DFT results

Formula, Symmetry, Functional, Minimum center-to-center spacing of two waveguides at a wavelength of 1310 nm [nm]
chalcopyrite AgGaSe2, -, "MPB, on r2SCAN with the gap of HSE06", 1204
Cu2HgSiSeS3, Cm, "MPB, on r2SCAN with the gap of HSE06", 1149
AgInGeSe4, I-4, "MPB, on r2SCAN with the gap of HSE06", 1150